Calculated properties

* La2Cu3Ga4Ge (space group P-4m2): DFT-r2SCAN 5d-projected local density of states at the Fermi level per eV per lanthanum atom 0.65, 4f-projected local density of states at the Fermi level per eV per lanthanum atom 0.078, 3d-projected local density of states at the Fermi level per eV per copper atom 0.11, 4s-projected local density of states at the Fermi level per eV per gallium atom 0.035, 4p-projected local density of states at the Fermi level per eV per gallium atom 0.31, 4s-projected local density of states at the Fermi level per eV per germanium atom 0.031
* ZrWMn (space group Imma): DFT-r2SCAN 4d-projected local density of states at the Fermi level per eV per zirconium atom 0.47, 5d-projected local density of states at the Fermi level per eV per tungsten atom 0.39, 3d-projected local density of states at the Fermi level per eV per manganese atom 0.47
* La7Pd17P12 (space group C2/m): DFT-r2SCAN 5d-projected local density of states at the Fermi level per eV per lanthanum atom 0.49, 4f-projected local density of states at the Fermi level per eV per lanthanum atom 0.073, 4d-projected local density of states at the Fermi level per eV per palladium atom 0.37, 3p-projected local density of states at the Fermi level per eV per phosphorus atom 0.44
* intermetallic SrAg₆In₆ (space group Immm): DFT-r2SCAN 4d-projected local density of states at the Fermi level per eV per strontium atom 0.64, 4d-projected local density of states at the Fermi level per eV per silver atom 0.052, 5s-projected local density of states at the Fermi level per eV per indium atom 0.072, 5p-projected local density of states at the Fermi level per eV per indium atom 0.37